{"formula": "orthorhombic Sc3RhCo2Ge3", "sg": "Amm2, #38", "xc": "PET-OMat-S (machine-learned potential)", "GH [GPa]": 68.56, "Young's modulus (Voigt–Reuss–Hill average) [GPa]": 175.5, "νH": 0.280, "polycrystalline P-wave velocity [km s⁻¹]": 5.781, "polycrystalline shear wave velocity [km s⁻¹]": 3.198, "elastic-constant Debye temperature TD [K]": 422.9}
{"formula": "monoclinic FePtCo2Mn8", "sg": "Pm, #6", "xc": "PET-OMat-S (machine-learned potential)", "GH [GPa]": 87.64, "Young's modulus (Voigt–Reuss–Hill average) [GPa]": 136.8, "max. Γ phonon freq. (computed cell) [cm^-1]": 258.1, "ΔE_mix vs. P21/m FeCoMn4 and P21/m PtCoMn4 [meV atom⁻¹]": 11.60, "νH": -0.220, "polycrystalline P-wave velocity [km s⁻¹]": 3.934}
{"formula": "Cd4HgSeTe4", "sg": "P1", "xc": "Stillinger-Weber (force field)", "GH [GPa]": 20.18, "Young's modulus (Voigt–Reuss–Hill average) [GPa]": 52.58, "max. Γ phonon freq. (computed cell) [cm^-1]": 226.9, "ΔE_mix vs. I-4 Cd5SeTe4 and I-4 Hg5SeTe4 [meV atom⁻¹]": 1.453, "νH": 0.303, "polycrystalline P-wave velocity [km s⁻¹]": 3.363}
{"formula": "MoAsP", "sg": "P1", "xc": "PET-OMat-S (machine-learned potential)", "GH [GPa]": 97.85, "Young's modulus (Voigt–Reuss–Hill average) [GPa]": 241.9, "max. Γ phonon freq. (computed cell) [cm^-1]": 408.2, "ΔE_mix vs. Cmc21 MoP2 and Cmc21 MoAs2 [meV atom⁻¹]": 17.81, "νH": 0.236, "polycrystalline P-wave velocity [km s⁻¹]": 6.366}